Computed values

We ran r²SCAN on HfZrTa2Sn2 in I4mm and found that its states at the Fermi level per eV per atom of its element (Hf 5d) is 0.55, its states at the Fermi level per eV per atom of its element (Zr 4d) is 0.66, its states at the Fermi level per eV per atom of its element (Ta 5d) is 0.53, its states at the Fermi level per eV per atom of its element (Sn 5s) is 0.004 and its states at the Fermi level per eV per atom of its element (Sn 5p) is 0.11.
We ran r²SCAN on CaThB8 in Cmmm and found that its colour CIELAB (L*) is 65, its colour CIELAB (a*) is -3, its colour CIELAB (b*) is 7 and its colour CIELAB (C*) is 8.
When LiVTe2 in C2/m is calculated with r²SCAN, the mean Bader charge (Li) is 0.89 e, the mean Bader charge (V) is 1.18 e and the mean Bader charge (Te) is -1.04 e.
We ran r²SCAN on InZr3C2 MAX phase and found that its states at the Fermi level per eV per atom of its element (Zr 4d) is 0.37, its states at the Fermi level per eV per atom of its element (In 5s) is 0.035, its states at the Fermi level per eV per atom of its element (In 5p) is 0.19 and its states at the Fermi level per eV per atom of its element (C 2p) is 0.044.